Simulation summary

CsSb2F7 in C2/c | r²SCAN+rVV10 | net moment: 0.00 μB per atom
Cr3C2 in No. 63 | r²SCAN+rVV10 | net moment: 0.00 μB per atom
Rb3PSe4 in I-43m | rev-vdW-DF2 | net moment: 0.00 μB per atom
Fe3Ga2 in No. 166 | r²SCAN | net moment: 1.31 μB per atom
MgBeSe2 in I-42d | r²SCAN+rVV10 | net moment: 0.00 μB per atom
VFe4 in No. 69 | r²SCAN | net moment: 0.00 μB per atom
Ag4AuZn4 in I4/mmm | r²SCAN | net moment: 0.00 μB per atom
HgHfF6 in No. 148 | r²SCAN | net moment: 0.00 μB per atom
ZnGeAsP in Cc | HSE06 | net moment: 0.00 μB per atom
Ag16Sn7MoTe16Se8 in No. 6 | r²SCAN+rVV10 (remark: the magnetic order is undecided) | net moment: 0.00 μB per atom
LaCuO3 in R-3c | PBEsol | net moment: 0.00 μB per atom
K2HfI6 in C2/m | r²SCAN+rVV10 | net moment: 0.00 μB per atom
Li16Mn7WTe8O48 in No. 1 | r²SCAN+U | net moment: 0.29 μB per atom
Hf3Zr2Ga3 in P63/mcm | r²SCAN | net moment: 0.14 μB per atom
Ge3Te2Se in P-3m1 | r²SCAN | net moment: 0.00 μB per atom
ZnAu2SnTe3S in No. 8 | r²SCAN+rVV10 | net moment: 0.00 μB per atom
cubic quadruple perovskite PbMn7O12 | r²SCAN | net moment: 1.35 μB per atom
NaBi5Nb4O18 in No. 8 | HSE06 | net moment: 0.00 μB per atom
Ti3GeN2 in No. 194 | r²SCAN | net moment: 0.00 μB per atom
Zr16GaSi7 in No. 97 | r²SCAN | net moment: 0.00 μB per atom
NiNb4Se8 in P63/mmc | r²SCAN | net moment: 0.13 μB per atom
ErNiIn in No. 189 | r²SCAN+rVV10 (remark: 4f moments left out) | net moment: 0.00 μB per atom
RuB4 in No. 59 | r²SCAN+rVV10 | net moment: 0.00 μB per atom
Na4SiO4 in No. 2 | r²SCANh | net moment: 0.00 μB per atom
Zr63Zn in No. 229 | r²SCAN (remark: the magnetic order is undecided) | net moment: 0.02 μB per atom
diamond-cubic Ge in Fd-3m | r²SCAN | net moment: 0.00 μB per atom
LiRh2Ge in No. 225 | r²SCAN | net moment: 0.00 μB per atom
SrThO3 in No. 62 | r²SCAN | net moment: 0.00 μB per atom
ordered LiGaTe0.5S1.5 in No. 5 | r²SCAN+rVV10 | net moment: 0.00 μB per atom
BaMnF5 in No. 19 | r²SCAN+rVV10 (remark: the magnetic order is undecided) | net moment: 0.57 μB per atom
Bi2Mg4O9 in No. 165 | r²SCAN+rVV10 | net moment: 0.00 μB per atom
EuIn2 in P63/mmc | r²SCAN | net moment: 2.34 μB per atom